bare amorphous Al2O3, S atom (bonded to H and C, and to Al of the surface) of intact adsorbed EtSH, coverage 0.90 per nm²; HSE06 ΔSCF on r2SCAN+rVV10 geometries (remark: not checked against measurements; one small patch, and a learned potential made the glass; at best metastable, as a reacted form is lower); S 2p3/2 binding energy shift vs. S bound to H and C in gaseous EtSH 1.23 eV